Computed values

We ran r2SCAN+rVV10 on rescaled PBEsol geometries on the step edge parallel to [1-210] (vicinal tilt toward (10-10)) between (10-11) terraces of Co (space group P6_3/mmc, no. 194) (one-layer step derived from non-reconstructed vicinal (30-32), 12.5 Å terraces capped by a narrowly spaced plane pair, second most energetically favorable edge termination at the PBEsol level, its lowest-coordination site being Co with 6 nearest neighbors) (remark: this method missed its lab check; a single point with large forces left, so relaxing it would change the energy; depends on the convention for the terraces' area, here their perpendicular projection) and found that its E_step per period along the step is 416 meV and its E_step per unit length is 168.8 meV/Å.